Task: estimate the AM05 result for AlB$_8$Nb$_2$Ta in #191.
Answer: N(E) within ~0.4 eV of E$_F$ 0.237 states/eV per atom

Task: estimate the r²SCAN+D3(BJ) result for Ag$_8$Ge in #139.
Answer: N(E) within ~0.4 eV of E$_F$ 0.259 states/eV per atom

Q: What does r²SCAN+rVV10 give for MgCd2Ir9 in Imm2?
A: The N(E) within ~0.4 eV of E$_F$ is 0.621 states/eV per atom.

Task: estimate the HSE06 result for GeRuSi$_2$Y in #42.
Answer: N(E) within ~0.4 eV of E$_F$ 0.295 states/eV per atom and maximum zone-centre phonon frequency ω$_{max}$ of the modelled cell 469.6 cm-1